First-principles data

Calculations on an O vacancy (charge +1; the missing O was bonded to 1 Ga and 2 Zn; nearest metals Ga at 1.8 Å, Zn at 2.6 Å, Zn at 2.8 Å, In at 3.0 Å and Ga at 3.7 Å) in a-InGaZnO₄ at a low density of 4.75 g/cm³ with DFT (r2SCAN) (remark: not checked against measurements; a learned potential made the glass; this form is never the stable one in HSE06) yield a square root of the second central moment of the full EPR spectrum due to In, Ga and H hyperfine interactions of 118.5 mT, an rms width of the whole ESR spectrum from In, Ga and H hyperfine coupling with the dominant nucleus omitted of 3.3 mT and a normalized participation ratio of the spin density (~170-atom cell) of 0.023.

With LAK on r²SCAN geometries, we obtain for interstitial H (charge 0; with a neutral H atom or a hole on O) in a-Ga-Zn-O (cation ratio Ga:Zn = 1:2) (remark: not checked against measurements; a learned potential made the glass; such forms are almost never the stable ones; some sites aren't minima in HSE06; some sites ionize in HSE06) a square root of the second central moment of the full In, Ga and H EPR hyperfine pattern (mean over 8 sites) of 12.4 mT, a second-moment width √M2 of the whole EPR spectrum from In, Ga and H hyperfine couplings (lowest of 8 sites) of 5.1 mT, a highest root-mean-square width of the overall ESR hyperfine envelope from In, Ga and H nuclei among 8 sites of 18.1 mT and a 1σ scatter over 8 sites in the square root of the second central moment of the full ESR spectrum from In, Ga and H hyperfine splittings of 4.3 mT.

Calculations on an O vacancy holding one H (charge 0; as H on metal; the missing O was bonded to 2 Ga and 1 Zn; nearest metals Ga at 1.9 Å, Zn at 2.5 Å, Ga at 2.7 Å, Zn at 3.1 Å and Zn at 3.2 Å) in amorphous multicomponent oxide with In, Ga and Zn cations in a mole ratio of 1:1:2 with DFT (r2SCAN) (remark: not checked against measurements; a learned potential made the glass; this form is never the stable one in HSE06) yield a square root of the second central moment of the full EPR spectrum due to In, Ga and H hyperfine interactions of 83.1 mT, an rms width of the whole ESR spectrum from In, Ga and H hyperfine coupling with the dominant nucleus omitted of 5.8 mT and a normalized participation ratio of the spin density (~160-atom cell) of 0.030.